Calculated properties

LAK on r²SCAN geometries gives an O atom (bonded to 3 In and 1 Ga at 1.87 to 2.31 Å) in amorphous indium-gallium oxide (2:1 In:Ga) (defect-free, melt-quenched sample 3) (remark: such values missed their lab check; a learned potential made the glass; the sign means little, as η is near 1) a nuclear quadrupole coupling constant C_Q of ¹⁷O of 2.72 MHz.

r2SCAN predicts that Ga on Al's site in rhombohedral LaAlO3 [R-3c] has a distance between Ga and its nearest neighbor O in the 0 charge state of 1.95 Å and a distance of the Ga atom from the lattice site, charge 0 of 0.00 Å.

HSE06 gives W on Hf's site in HfO2 [Pca21] (net spin 1 μB at charge +1 and 2 μB at charge 0) a donor level (+/0) above Ev of 3.43 eV and a donor level (+/0) below Ec of 2.65 eV.

r²SCAN+rVV10 gives the reaction B-N + H2S → B-SH + H-N of one molecule with one B-N bond in non-crystalline sp² BN (for one 1.46 Å B–N linkage taken as typical, its attacked B starting with 3 bonds to N and its outgoing N with 3 to B at 121° and 129° to the linkage, once the molecule has reacted) (remark: the glass is a bond-switching model) an atoms-in-molecules (AIM) charge on the B undergoing attack of 2.14 e, a Bader effective charge of the departing N atom of -1.92 e, an AIM charge on the sulfur atom from the reactant molecule of -0.59 e and a q_Bader(transferred H) of 0.40 e.

r²SCAN+rVV10 predicts that the band of the skeletal bend at N bonded to two C and Si (mixed with the torsion of CH3 bonded to C; skeletal bend at CH2 bonded to C and N; the lower in wavenumber of 2 such; one mode per cell) at the reacting site before the step O-H* + O-SiH2(NEt2)* → (O)2SiH2* + HNEt2 (earlier: SiH2(NEt2)2 binds at O-H and loses NEt2 as HNEt2) on InGaZnO4 (amorphous, surface OH: 6.9 nm⁻²) (cell covering 1.2 square nanometres) (remark: one small patch, and a learned potential made the glass) has an assigned motion's contribution to the vibrational band of 29 %.

PW6B95-D3(BJ)//ωB97X-D3(BJ) predicts that the gas-phase protolysis Sc(MeCp)3 + N2H4 → Sc(NH2NH)(MeCp)2 + MeCpH (MeCpH: 1-methylcyclopentadiene) (remark: the same calculation in ωB97M-V missed its lab check on transition metals' reaction enthalpies) has a H(products) − H(reactants) at 298 K of -8.1 kJ mol⁻¹.

r²SCAN+rVV10 predicts that the reaction Zr(CH3COO)2* + 2 F* → Zr vacancy + ZrF2(CH3COO)2(g) at a top Zr atom (originally bonded to 6 F) on (100) crystal plane of beta-phase ZrF4, as a surface (simulation cell with a 1.54 nm² cross-section parallel to the surface) (remark: not checked against measurements) has an E_des(etch product) of 4.75 eV.

r²SCAN with HSE06 band edges predicts that vanadium substituting for scandium in bixbyite Sc2O3 (Wyckoff 24d, CN = 6 (O), d_avg = 2.12 Å) (remark: this method missed its lab check on levels) has a zero-phonon energy for electron capture at a centre of charge +1 of 2.88 eV, a lattice reorganization energy λ (e⁻ capture, initial q = +1) of 1.00 eV, an average phonon energy ⟨ħω⟩ for electron trapping at a defect of charge +1 of 74 meV, a lower limit on the Huang–Rhys factor for electron capture by a center of charge +1 of 13.5, a classical energy barrier to non-radiative electron capture by the defect in charge state +1 of 0.88 eV and a luminescence band width at 300 K for capture of an electron by the defect with charge +1 of 0.68 eV.